Simulation summary

clean RuAl(110) slab, surface Ru atom (bonded to 6 Al and 4 Ru, and to N of the adsorbate; 0.3 Å above the adsorbate-free surface's top heavy atom; one of 2 alike) beside intact adsorbed Ti(NMe2)4, adsorbate coverage of 1.00 per nm²
functional: r2SCAN ΔSCF on r2SCAN+rVV10 geometries
remark: its lab check passed, but had no case like this
E_B(Ru 3d5/2) − E_B(substrate Ru 3d5/2): 0.34 eV
Ru 3d5/2 BE shift from the substrate line (initial-state part only): 0.41 eV
final-state (screening) contribution to the Ru 3d5/2 binding energy shift from the substrate line: -0.07 eV

β-Si3N4(0001) with 6.0 NH2 and 6.0 NH per nm², Ru atom (in C5H5Ru; bonded to 5 C, and to 2 N of the surface) of the adsorbed product of the step N-H* + RuCp2 → N-Ru(C5H5)* + CpH, coverage 0.67 per nm²
functional: PBEsol ΔSCF on r2SCAN+rVV10 geometries
remark: not checked against measurements; the product may have lower forms; less sure for a transition metal in a compound
core-level Ru 3d5/2 binding-energy shift (relative to Ru bonded to 10 C in gaseous RuCp2): -1.53 eV

Ru(0001), with a quarter layer of O in hcp hollows (2×2), Ru atom (in C10H9Ru; bonded to 10 C) of the adsorbed product of the step RuCp2 → C10H9Ru* + H* (RuCp2 dissociates at a C-H bond of a ring), coverage 0.99 per nm²
functional: RPBE ΔSCF on r2SCAN+rVV10 geometries
remark: not checked against measurements; the product may have lower forms; less sure for a transition metal in a compound
core-level Ru 3d5/2 binding-energy shift (relative to Ru bonded to 10 C in gaseous RuCp2, after adding the adsorbate-free surface's work function): -0.57 eV

clean Pt(111), Ru atom (in C8H10O2Ru; bonded to 6 C, and to Pt of the surface) of the adsorbed product of the step Ru(dmbd)(CO)3 → Ru(dmbd)(CO)2* + CO* (dmbd = 2,3-dimethylbutadiene), adsorbate coverage of 0.94 per nm²
functional: RPBE ΔSCF on r2SCAN+rVV10 geometries
remark: not checked against measurements; the program warned about the relaxation's electronic state; the product may have lower forms; less sure for a transition metal in a compound
core-level Ru 3d5/2 binding-energy shift (relative to Ru bonded to 7 C in gaseous Ru(dmbd)(CO)3, after adding the adsorbate-free surface's work function): -1.46 eV